- TaNbRh2In (space group Cmcm): DFT (LDA) (remark: doubtful: it includes the strain energy of another functional's geometry) energy of mixing from Ta2Rh2In and Nb2Rh2In in the I4/mmm structure 2.731 meV/atom